First-principles data

[HSEsol] Ga5B3N6As2 (P3m1, no. 156): computed band gap = 0.0 eV